bare TiN(100), O atom (bonded to H and C; donating an H bond to N) of intact adsorbed acetic acid, coverage 0.86 per nm²
functional: PBEsol ΔSCF on r2SCAN+rVV10 geometries
remark: not checked against measurements; the hole is probably overscreened in this small cell
O 1s BE shift (adsorbate-free surface WF added, ref. O bound to H and C in AcOH gas): -3.61 eV

non-crystalline In–Ga–Zn oxide with [In]:[Ga]:[Zn] = 2:1:1, O atom (neighbours Ga at 1.82 Å (which has 4 O), In at 2.08 Å (5 O), In at 2.23 Å (6 O); 3.39 Å from the defect) at an O vacancy (charge 0; the missing O was bonded to 3 In and 1 Zn; nearest metals Zn at 1.7 Å, In at 1.8 Å, In at 2.2 Å, In at 2.6 Å and Zn at 3.5 Å)
functional: LAK ΔSCF on r2SCAN geometries
remark: not checked against measurements; a learned potential made the glass
O 1s core-level shift (CLS) from the mean O binding energy in the pristine film: 0.16 eV